Computed values

Ca2Ir3CuGe4 (P-4m2, #115) by r2SCAN → hyperbolic bandwidth 0.00 eV, mean interband ε″ (800–2500 nm) 46
Pd2Pt2Cu (Immm, #71) by r2SCAN → CIE L* 87, color coordinate a* 0.00, b* 5, C*ab 5
KBaCuBr4 (P2_1/m, #11) by r2SCAN+rVV10 → energy separation ΔE to the next valence band 0.01 eV
Ti5Mo4Pd (P4/mmm, #123) by r2SCAN → calculated density 7.73 g cm⁻³
Sb2Se (C2/m, #12) by r2SCAN+rVV10 → hyperbolic bandwidth 0.00 eV, mean interband ε″ (800–2500 nm) 45
Ti8Sn2Bi (C2/m, #12) by r2SCAN (remark: metallic, and in good metals electrons carry most of the heat) → Pugh ratio (K/G) 2.17, longitudinal wave speed cL 4.99 km s⁻¹, shear sound velocity 2.67 km s⁻¹, average speed of sound 2.98 km s⁻¹, θ_Debye 334 K, κL,min 0.82 W/(m K)
CaRh6SiAs3 (P-6m2, #187) by r2SCAN → ε″ (interband, 3 eV) 15, ε″ (interband, 5 eV) 8.6
orthorhombic Mo2NiB2 by r2SCAN → elastic stiffness C44 199 GPa, elastic stiffness C55 249 GPa, elastic stiffness C66 199 GPa